Computed values

Q: What does r2SCAN+D3(BJ) give for Nb<sub>7</sub>Mo intermetallic [P4/mmm, no. 123] (+0.75% isotropic strain within the (110) plane)?
A: The density of states within about 0.2 eV of the Fermi level is 1.232 states/eV per atom, the energy relative to the unstrained cell is 1.180 meV/atom and the mean in-plane stress, positive in tension is 1.152 GPa.

Q: What does rSCAN give for Sr2MgRhO6 [R-3] (remark: doubtful: a missing or small moment may come from starting with too little spin, or none)?
A: The density of states within about 0.2 eV of the Fermi level is 0.745 states/eV per atom.

Q: What does WC give for PuAl2 [Fd-3m] (remark: not the ground state; doubtful: the average over energy may be far from the value at the Fermi level itself, and can even change the other way)?
A: The density of states within about 0.2 eV of the Fermi level is 1.892 states/eV per atom.

Q: What does DFT-PBEsol give for chromium iron telluride (CrFe<sub>3</sub>Te<sub>4</sub>) [P-43m, no. 215] (-3% isotropic strain within the (001) plane)?
A: The density of states within about 0.2 eV of the Fermi level is 1.302 states/eV per atom, the spin polarisation near the Fermi level is -37.03 %, the largest spin moment on one atom is 2.044 μB, the magnetocrystalline anisotropy (positive for an easy axis) is 0.044 meV/atom, the magnetocrystalline anisotropy per volume (positive for an easy axis) is 0.325 MJ/m³ and the orbital moment of the most magnetic element is 0.124 μB.